## FeNi6In in P4/mmm, Co substituting for Ni (next to 4 In and 8 Ni), 8.33% Co
PBEsol results
density of states within about 0.4 eV of the Fermi energy: 0.920 states/eV per atom
spin polarization near the Fermi level: -43.11 %
net spin magnetisation per cell: 11.51 μ_B
largest on-site spin moment: 2.754 μ_B

## TiN
AM05 results
remark: doubtful: the k-mesh, or the interpolation on it, may be too coarse
density of states within about 0.4 eV of the Fermi energy: 0.394 states/eV per atom

## GaInNAs in P3m1, sulfur atom occupying an arsenic lattice site (SAs), 25% S doping
revPBE results
density of states within about 0.4 eV of the Fermi energy: 0.234 states/eV per atom

## WTaS₂Se₂ in P3m1, neutral sulfur interstitial (Sᵢ), calculated in a cell of 24 atoms
r2SCAN results
density of states within about 0.4 eV of the Fermi energy: 0.280 states/eV per atom

## hcp Ru in P63/mmc, neutral Ru interstitial, 36-atom cell
PBEsol results
density of states within about 0.4 eV of the Fermi energy: 0.812 states/eV per atom

## MoW₂Nb in P2/m, with +1% equibiaxial strain parallel to (001) in the ordered crystal's frame
r²SCAN+rVV10 results
density of states within about 0.4 eV of the Fermi energy: 0.415 states/eV per atom

## Al₂NP in R3̄m, neutral aluminum vacancy (VAl), calculated in a cell of 28 atoms
PBE results
density of states within about 0.4 eV of the Fermi energy: 0.141 states/eV per atom

## TiIrSi2 in Pmc21
r2SCAN results
density of states within about 0.4 eV of the Fermi energy: 0.513 states/eV per atom

## zinc-blende SnGe, indium atom occupying a tin lattice site (InSn), 25% In doping
PBE results
density of states within about 0.4 eV of the Fermi energy: 0.324 states/eV per atom

## vacancy-ordered double perovskite WRb₂Cl₆, neutral rubidium vacancy (VRb), calculated in a cell of 36 atoms
vdW-DF-cx results
remark: doubtful: the average over energy may be far from the value at the Fermi level itself, and can even change the other way
density of states within about 0.4 eV of the Fermi energy: 0.753 states/eV per atom

## MoWTe₄, two-dimensional crystal
PBEsol results
remark: doubtful: the average over energy may be far from the value at the Fermi level itself, and can even change the other way
density of states within about 0.4 eV of the Fermi energy: 0.262 states/eV per atom

## TaNbP2 in P-6m2
LDA results
density of states within about 0.4 eV of the Fermi energy: 0.530 states/eV per atom

## MoNb₂WTa₂C₃N₃ in Cm
PBEsol results
density of states within about 0.4 eV of the Fermi energy: 0.297 states/eV per atom
mixing energy relative to Ta₂WNb₃C₃N₃ and Ta₂WMo₃C₃N₃ in the P31m structure: -15.83 meV per atom

## Ni₃Co₃PdFe₂ in P31m
optB88-vdW results
density of states within about 0.4 eV of the Fermi energy: 1.188 states/eV per atom
spin polarization near the Fermi level: -56.39 %
largest on-site spin moment: 2.513 μ_B

## Mo₂Ta₂HfC₅ in C2/m, neutral carbon interstitial (Cᵢ), calculated in a cell of 30 atoms
r²SCAN+SOC results
density of states within about 0.4 eV of the Fermi energy: 0.340 states/eV per atom

## MoP in P3m1, arsenic atom occupying a phosphorus lattice site (AsP), 1 out of 18
LDA results
density of states within about 0.4 eV of the Fermi energy: 0.382 states/eV per atom

## Ni₃CoSi₈ in Pmmm, antimony atom occupying a silicon lattice site (SbSi) (next to 1 Co and 3 Ni), 1 out of 16
PBE results
density of states within about 0.4 eV of the Fermi energy: 0.264 states/eV per atom

## Sc7Cl10 in C2/m, O substituting for Cl (site 2 of 5), 1 in 20
r2SCAN results
density of states within about 0.4 eV of the Fermi energy: 0.435 states/eV per atom

## oP10-FeB₄
rSCAN results
remark: doubtful
density of states within about 0.4 eV of the Fermi energy: 0.268 states/eV per atom

## B1 HfC, phosphorus atom occupying a carbon lattice site (PC), 1 out of 16
LDA results
density of states within about 0.4 eV of the Fermi energy: 0.160 states/eV per atom

## HfSTe in P3m1
revTPSS results
density of states within about 0.4 eV of the Fermi energy: 0.210 states/eV per atom

## bcc Li
LDA results
density of states within about 0.4 eV of the Fermi energy: 0.495 states/eV per atom

## Pt4GeSi3 in Pm, Ag substituting for Pt (site 3 of 4), 1 in 16
PBEsol results
density of states within about 0.4 eV of the Fermi energy: 0.273 states/eV per atom

## Ru₂Cl₃Br₃ in Amm2, neutral chlorine vacancy (VCl) (site 1 of 2), calculated in a cell of 32 atoms
r2SCAN results
remark: doubtful
density of states within about 0.4 eV of the Fermi energy: 0.549 states/eV per atom